Simulation summary

We ran DFT (r2SCAN) on Pd<sub>3</sub>Y<sub>7</sub> [P6<sub>3</sub>mc] and found that its minimum yttrium–palladium bond distance d<sub>min</sub> is 2.85 Å.

We ran r2SCAN+U on GaMoO<sub>3</sub> [C2/c] and found that its elastic stiffness C44 is 39.5 GPa, its elastic stiffness C55 is 35.5 GPa, its elastic stiffness C66 is 73.4 GPa, its elastic stiffness C15 is 9.5 GPa, its elastic stiffness C25 is -7.8 GPa and its elastic stiffness C35 is 3.6 GPa.

We ran DFT (r2SCAN) on CeLiSi<sub>2</sub> [Pnma] and found that its nearest-neighbour spacing d(Si–Si) is 2.38 Å, its minimum lithium–silicon bond distance d<sub>min</sub> is 2.61 Å and its minimum cerium–silicon bond distance d<sub>min</sub> is 3.09 Å.

We ran r2SCAN+rVV10 shifted to the HSE06 gap on B<sub>12</sub>H<sub>12</sub>Mn [C2/m] and found that its refractive index at 589 nm at 46° to the c axis is 1.87, its index of refraction at 35° to the a-axis for a wavelength of 589 nm is 1.88 and its refractive index at 589 nm for light polarized along b is 1.99.

We ran DFT (r2SCAN) on Al<sub>7</sub>Ru<sub>5</sub>Sc<sub>6</sub> [P6<sub>3</sub>/mcm] and found that its magnetic moment is 0.03 Bohr magnetons per atom.

We ran DFT (r2SCAN) on Cl<sub>3</sub>Nd<sub>5</sub>O<sub>10</sub>Te<sub>2</sub> [C2/m] and found that its conduction-band effective mass along b is 0.63 m_e, its electron effective mass m<sub>e</sub>* along the c direction is 1.2 m_e and its electron effective mass along the a axis is 35 m_e.

When Cu<sub>2</sub>F<sub>8</sub>Sn [C2/m] is calculated with r2SCAN+U, the number of electrons in occupied 2p states per F atom is 5.7 and the band center ε_2p − E<sub>VBM</sub> of occupied F states is -3.26 eV.

When CeZrV2O6 [R3] is calculated with r2SCAN+U, the average Bader volume of Ce is 17.3 Å³, the average Bader volume of Zr is 10.7 Å³, the average Bader volume of V is 8.8 Å³ and the average Bader volume of O is 12.7 Å³.

When Ag<sub>4</sub>GaZn [Pnma] is calculated with DFT (r2SCAN), the average Bader volume of Ag is 17.4 Å³, the average Bader volume of Zn is 13.5 Å³ and the average Bader volume of Ga is 15.2 Å³.

When BiCo<sub>2</sub>Sc<sub>5</sub> [I4/mcm] is calculated with DFT (r2SCAN), the magnetic moment is 0.00 Bohr magnetons per atom.

We ran DFT (r2SCAN) on C40 titanium disilicide [P6<sub>2</sub>22] and found that its ⟨ε<sub>2</sub>^inter⟩ (800–2500 nm) is 27.

We ran DFT (r2SCAN) on NiTa<sub>2</sub> [Fmmm] and found that its minimum tantalum–nickel bond distance d<sub>min</sub> is 2.61 Å.

When FeNbTi<sub>3</sub> [C2/m] is calculated with DFT (r2SCAN), the incompressibility is 126 GPa.

When Si<sub>5</sub>Sr<sub>4</sub>Zn<sub>3</sub> [P-6m2] is calculated with DFT (r2SCAN), the E<sub>form</sub> is -0.48 eV per atom.

When CeNa<sub>2</sub>Np<sub>2</sub>S<sub>6</sub> [C2/m] is calculated with r2SCAN+rVV10, the electron effective mass along the a axis is 1.0 m_e, the conduction-band effective mass along b is 1.1 m_e and the effective mass of electrons along the ab-plane normal is 31 m_e.

When Ba<sub>3</sub>S<sub>2</sub>Se [P-3m1] is calculated with r2SCAN+rVV10, the energy spacing of the two uppermost valence bands is 0.00 eV.